First-principles data

RbBiTe2 (P63/mmc) was studied in GGA-PBE, where its elastic Debye temperature equals 151.1 K. B2 MgY (Pm-3m) (started as Pmma) was studied in PET-OMat-S (machine-learned potential), where its elastic Debye temperature equals 277.8 K.